| crystal | space group | case | method | remark | result |
|---|---|---|---|---|---|
| gaseous OsMe | - | name: methylosmium | PBE0-D3(BJ)//ωB97X-D3(BJ) | not checked against measurements | vertical IE 7.64 eV; adiabatic ionization potential 7.68 eV; EA_v 1.03 eV |
| the aqueous cleavage of the Si-Si bond of SiH2-SiH2 in the ring SiH2(SiH2)4 (a cluster model of amorphous silicon) by HF2⁻ | - | 3 further explicit waters, etchant at 1 mol/L, associative path | LC-ωPBE-D3(BJ)/SMD//B3LYP-D4 | this method missed its lab check; no saddle was found, so a constrained structure stands in for it; in ωB97M-V/SMD it lies below a neighboring minimum, so is no barrier from that side | free energy of the Si–Si cleavage transition state TS2 at 25 °C relative to the reactants at infinite separation 103.2 kJ mol⁻¹ |
| Sc_Al–Sc_Al pair at the 180° (21-30) domain wall in wurtzite AlN | - | an IDB* with a kink every 2½ cells, whose step moves those kinks, charge 0, defect at (0.333, 0.667, 0) and (-0.667, -0.333, 0) of the non-polar parent's cell, one defect per 123 Å² of wall | r2SCAN+rVV10 | not checked against measurements | overall energy barrier for the domain wall to pass the defect, easier direction 1.598 eV; overall energy barrier for the domain wall to pass the defect, harder direction 1.614 eV; domain-wall propagation barrier in the absence of the defect, at equal wall area 1.518 eV |
| rock salt ZnO with uncompensated vacancies on 6.25% of the O sites | - | stress-free, Zn48O45 cell | r2SCAN+rVV10 | an electronic state is unsure | Zn effective coordination number 5.6; mean bond distance of Zn to its bonded neighbours 2.131 angstrom; O effective coordination number 6.0; mean bond distance of O to its bonded neighbours 2.126 angstrom |
| an isolated pair of neutral Ga and Hg atoms | - | lowest electronic state found, spin-unrestricted | scalar-relativistic r2SCAN | - | 2M_S at R = 0.35 Å 3; 2M_S at R = 0.4 Å 1; 2M_S at R = 0.45 Å 1; 2M_S at R = 0.5 Å 1; 2M_S at R = 0.6 Å 1; 2M_S at R = 0.7 Å 1 |
| aqueous cleavage of the Si-O bond of Si(OH)2-O in the ring Si(OH)2O(Si(OH)2O)3 (a cluster model of SiO2) by HF2⁻ | - | 3 further explicit waters, etchant at 1 mol/L, associative path | ωB97M-V/SMD//B3LYP-D4 | this method missed its lab check | Gibbs energy ΔG of the post-reactive complex relative to the reactants at infinite separation (25 °C) -21.5 kJ mol⁻¹ |
| wurtzite GaN | P63mc | interstitial W, net spin 2 μB at charge +2 and 1 μB at charge +1, in a metastable form at charge +1 | HISS | such barriers missed their lab check, and real ones can be far lower | Marcus barrier height for electron trapping at the defect with charge +2 0.00 eV |
| the reactant complex of the gas-phase oxidative addition Co(CO)2(NO) + H2O → CoH(OH)(CO)2(NO) | - | singlet | ωB97X-D3(BJ) | spin-contaminated | interatomic distance R(O-H) for the bond cleaved during the reaction 0.97 angstrom; O-H MBO (bond broken on reaction) 0.98; r(Co–O) for the bond made in the reaction 2.20 angstrom; Mayer bond index of the Co-O bond that the reaction creates 0.24; r(Co–H) for the bond made in the reaction 2.65 angstrom; Mayer bond index of the Co-H bond that the reaction creates 0.00 |
| tetragonal polymorph (P42/nmc) of ZrO2 alloyed with silicon on 12.5% of the metal sites with the solute atoms clustered next to one another | - | stress-free, Zr28Si4O64 cell | LDA | the same calculation in r2SCAN+rVV10 missed its lab check; the monoclinic phase is strongly distorted; the tetragonal cell is distorted, and is tetragonal only on average | ΔE relative to the monoclinic phase -49.3 meV per formula unit |
| bare Mo(110) surface relative to amorphous SiO2 with 4.1 OH nm⁻² | - | initial uptake of trimethylgallium after the inhibitor aniline (100 Pa; a full layer wherever it stays), precursor at 10 Pa | transition-state theory on r2SCAN+rVV10 (no better than guessing on published processes) | this method missed its lab check on sticking probabilities; first steps on ideal surfaces, not a film's selectivity; one patch of a glass that a learned potential made; the slab has a lower form; this approach missed its lab check on selectivity | log10(R_Mo(110)/R_SiO2) for uptake at 150 °C -14.2; log10(R_Mo(110)/R_SiO2) for uptake at 250 °C -11.7; log10(R_Mo(110)/R_SiO2) for uptake at 350 °C -9.8 |
| beta-Ga2O3 | C2/m | V(Ga)-N(O) complex, charge -1, spin 1/2, on the Ga site with 4 O at a mean 1.84 Å and the O site with 3 Ga at a mean 1.87 Å, about C1 symmetry, nucleus: Ga with 5 O at 1.89 to 2.05 Å, 3.69 Å from the atom with the most spin | HSE06 | this charge is never the stable one; the isotropic part lacks core polarization | ⁶⁹Ga principal hyperfine coupling constant (smallest in magnitude) 8.57 MHz; intermediate-magnitude principal value of the ⁶⁹Ga hyperfine tensor 8.79 MHz; ⁶⁹Ga A-tensor eigenvalue of largest magnitude 14.4 MHz |
| the gas-phase reaction Ga(NMe2)2(OH) → Ga(NMe2)2 + OH | - | - | a collision-limit estimate on PBE0-D3(BJ) | not checked against measurements | upper limit of log10 k∞ (k∞ in s⁻¹) at 200 °C -28.5; upper limit of log10 k∞ (k∞ in s⁻¹) at 300 °C -20.4; upper limit of log10 k∞ (k∞ in s⁻¹) at 400 °C -14.8 |